SiGe$_3$P$_4$Br$_4$ in C2, monoclinic / GGA-PBE (remark: doubtful: it includes the strain energy of another functional's geometry) / formation energy: 0.0 eV/atom
TlIn2SbS4 in I-42m / PET-MAD-S 1.6 (machine-learned potential) / volume: 28 Å³/atom
SbBN2 in R3m, (11-20) surface, 8.6 Å film / GGA-PBEsol (remark: doubtful: the cells may differ in a second way, such as a distortion that only some of them made, so their differences needn't come from the stated change) / electron affinity: 2.8 eV
HCdOCl in P6$_3$mc, hexagonal, nitrogen substituting for oxygen, 1 of 8 replaced / HSE / calculated widest gap near the Fermi level: 2.556 eV / calculated gap between filled and empty levels: 0.000 eV / net spin moment of the cell: 1 μB / largest spin moment on one atom: 0.543 μB
BaCaF4 in R-3m, Na substituting for Ba, 1 in 4 / PBEsol+D3(BJ) (remark: doubtful: it includes the strain energy of another functional's geometry) / substitution energy: 6.6 eV
Na4SnO3 in Cc / GGA-PBEsol / mean distance from Sn to its 3 nearest neighbours: 2.038 Å
SnSi3C4 in P-43m, Bi substituting for Sn, 1 in 8 / DFT-LDA (remark: doubtful) / substitution energy: 2.9 eV
CuPbO2 in P4mm, sheet, 2 layers / rev-vdW-DF2 (remark: doubtful) / work function: 5.8 eV
GeSi$_3$ in Pmm2, orthorhombic, neutral silicon-site vacancy (site 3 of 3), biaxial ε$_∥$ = +1% in (100) ({110} in cubic indices), 32 atoms/cell, Si-rich chemical potentials / rev-vdW-DF2 (remark: doubtful: it includes the strain energy of another functional's geometry) / formation energy: 3.0 eV
Hg$_5$Se$_4$Te in I$\bar{4}$m2, tetragonal, (100) surface plane, 4.4 Å thin film / HSE / ionization energy: 5.7 eV
SnCSi$_4$ in P2/c, monoclinic / GGA-PBEsol / energy of mixing from SnSi2 and CSi2 in the I41/amd structure: 98.24 meV/atom
HgBa in Pm$\bar{3}$m, cubic, neutral barium-site vacancy, Ba-rich environment, 32 atoms per supercell / SCAN (remark: doubtful: it includes the strain energy of another functional's geometry) / formation energy: 2.0 eV